First-principles data

diamond cubic Si, Zn(Si)–O(i) complex, charge -1, spin 1/2, about Cs symmetry, nucleus: Zn with 4 Si at 2.34 to 2.48 Å, part of the defect, 2.48 Å from the atom with the most spin by HSE06 (remark: the isotropic part lacks core polarization) => isotropic hyperfine coupling constant of ⁶⁷Zn -13.5 MHz, Zn-67 anisotropic HFCC A_dip (A∥ = A_iso + 2A_dip) 11.5 MHz
bare Mo(110), reaction [C6H17N2Si]* + Hf(NMe2)4 → NMe2* + [C6H17N2Si]Hf(NMe2)3* (Hf(NMe2)4 = tetrakis(dimethylamido)hafnium) at a full inhibitor layer of bis(dimethylamino)dimethylsilane (bound by SiMe2(NMe2)2 → SiC6H17N2* + ½ H2; 2.0 per nm²), 1.54 nm² cell by rev-vdW-DF2//r2SCAN+rVV10 (remark: not checked against measurements; from a constrained structure, not a true saddle) => ETS relative to the separated reactants 2.79 eV, ETS − EIS, with the adsorbed state as initial state (IS) 3.35 eV
aqueous ligand exchange reaction [Hf(OH)6]²⁻ + C2H5NO2 → [Hf(C2H4NO2)(OH)5]²⁻ + H2O, ligand, in any protonation state: glycinate by LC-ωPBE-D3(BJ)/SMD//B3LYP-D4 with no outer waters (remark: not checked against measurements, and ωB97M-V/SMD's mean absolute error on binding constants is 8.1 log units) => logarithmic equilibrium constant log K at 25 °C 4.1
amorphous Al2O3 with 7.2 OH per nm², reaction O-H* + Mo(MeCp)(CO)2(NO) → O-Mo(CO)2(NO)* + MeCpH (Mo(MeCp)(CO)2(NO) = dicarbonyl(methylcyclopentadienyl)(nitrosyl)molybdenum) at a full inhibitor layer of (dimethylamino)trimethylsilane (bound by SiMe3(NMe2) + H* → SiC3H9* + C2H7N; 2.7 per nm²), less one molecule per cell,, 1.11 nm² cell by optB88-vdW//r2SCAN+rVV10 (remark: not checked against measurements; an unconfirmed saddle; one patch of a glass that a learned potential made; the slab has a lower form) => ETS relative to the separated reactants 0.53 eV, ETS − EIS, with the adsorbed state as initial state (IS) 1.56 eV, change in transition-state energy on inhibition, inhibited minus uninhibited, most favourable site on each surface 0.53 eV
gas-phase reaction Hf(MeCp)2Me(OMe) + NH3 → Hf(MeCp)2Me(NH2) + MeOH by ωB97M(2)//ωB97M-V (remark: not checked against measurements; the barrier from the reactants' complex may be much higher) => one-step activation enthalpy at 298 K relative to the separated reactants 73.9 kJ/mol
Hf (space group #194), Al diffusing by the vacancy mechanism, on Hf's site, paired with a vacancy of Hf by r²SCAN (remark: not checked against measurements) => migration barrier within the (001) plane 1.09 eV, upper bound on the barrier to 3D long-range migration, Em 1.28 eV, maximum saddle-point energy of the dopant-moving jumps, with the lowest dopant–vacancy pair as zero 1.09 eV, binding energy of the solute–vacancy pair (positive values mean binding) 0.00 eV
ZnInGaO4 (space group #160), point defect La(In), ordered model, neutral, 1e20 defects/cm³ by r2SCAN + T-matrix and Boltzmann transport (remark: this method missed its lab check; the real, disordered material conducts heat much less well) => average phonon-defect relaxation rate 1/τ at 0.5 THz, force-constant change only 0.0075 ns⁻¹, average phonon-defect relaxation rate 1/τ at 1 THz, force-constant change only 0.13 ns⁻¹, average phonon-defect relaxation rate 1/τ at 1.5 THz, force-constant change only 3.3 ns⁻¹, average phonon-defect relaxation rate 1/τ at 2 THz, force-constant change only 8.9 ns⁻¹, average phonon-defect relaxation rate 1/τ at 3 THz, force-constant change only 23 ns⁻¹, average phonon-defect relaxation rate 1/τ at 4 THz, force-constant change only 38 ns⁻¹
Pca2_1 Hf0.5Zr0.5O2:(Al,Ce) with 12.5% Al and 6.25% Ce on the cation sublattice and 3.12% charge-compensating V_O on the O sublattice, stress-free, one quasi-random Hf13Zr13Al4Ce2O62 cell by HSE06 (remark: not checked against measurements; the polar phase is strongly distorted) => tr(ε∞)/3 4.43
CHC on the Si-terminated C49-TiSi2(021) surface (a < c < b) by r2SCAN+rVV10//rev-vdW-DF2 (remark: the same calculation in rev-vdW-DF2 missed its lab check) => formation energy w.r.t. CH4(g) + H2(g) 2.95 eV
gaseous TaEt⁺, quartet, rearranged, cation of: ethyltantalum by ωB97M-V//ωB97X-D3(BJ) (remark: the doublet is spin-contaminated, so the true gap may differ much) => electronic energy of the doublet relative to the quartet 0.19 eV
5-layer stack of MoS2 in AbA CaC AbA BaB AcA stacking, sites lettered from the bottom, anions in capitals by optB86b-vdW (remark: not checked against measurements) => VBM energy with the top-side vacuum level set to zero -5.575 eV, E_CBM w.r.t. the vacuum above the top surface -4.599 eV
the reaction CH2C(CH)OH* → CHC(CH)OH* + H* on Ni(111) by harmonic transition-state theory on optB88-vdW//rev-vdW-DF2 (remark: the same calculation in rev-vdW-DF2 missed its lab check on barriers) => log10(kf/s⁻¹) at 200 °C 8.8, log10(kf/s⁻¹) at 300 °C 9.6, log10(kf/s⁻¹) at 400 °C 10.2, 300 °C reverse rate constant per site at unit coverages, log10(k/s⁻¹) 7.6